Crystal; Symmetry; System; Method; Result
SrPtSn2Sb; I4mm; -; r2SCAN; volume 26.7 Å³ per atom
Ba2PoTe4; C2/m; -; r2SCAN+rVV10; "density 5.87 g/cm³; cohesive energy 3.53 eV/atom; states at Fermi level 0.215 per eV per atom"
NiTi4S8; C2/m; double counting: fixed, kelvin: 600; PBEsol+DMFT at 600 K with a fixed double counting, paramagnetic; "paramagnet's gap by DMFT 0.0 eV; mass enhancement by DMFT 1.5; electronic heat capacity coefficient γ by DMFT, per formula unit 11.4 mJ/(mol K²); paramagnet's largest lasting local moment along one axis by DMFT 0.4 μB; largest instantaneous local moment along one axis by DMFT 1.49 μB"
ScPt2Cu; #225; -; r2SCAN; energy of formation -0.82 eV per atom